{"formula": "neutral loss of PH3 on electron ionization of gaseous Cr(CO)4(PH3) (products: Cr(CO)4⁺ + PH3 + 2 e⁻)", "xc": "r2SCAN-D4//ωB97X-D3(BJ)", "remark": "not checked against measurements; a ground state's spin is unsure", "0 K thermochemical threshold energy [eV]": 9.14}
{"formula": "the gas-phase dissociative electron attachment e⁻ + MgCp(NEt2) → Mg(NEt2) + Cp⁻", "xc": "ωB97M-V//ωB97X-D3(BJ)", "remark": "not checked against measurements", "0 K thermochemical threshold energy [eV]": 1.93}
{"formula": "gas-phase ion-pair formation e⁻ + MnCp(CO)(SMe2) → MnCp(CO)⁻ + Me2S⁺ + e⁻", "xc": "B2GP-PLYP-D3(BJ)//ωB97X-D3(BJ)", "remark": "not checked against measurements; spin-contaminated", "0 K thermochemical threshold energy [eV]": 8.84}
{"formula": "the gas-phase dissociative electron attachment e⁻ + MoF5(NiPr2) → MoF5 + NiPr2⁻", "xc": "ωB97M-V//ωB97X-D3(BJ)", "remark": "not checked against measurements", "0 K thermochemical threshold energy [eV]": 1.06}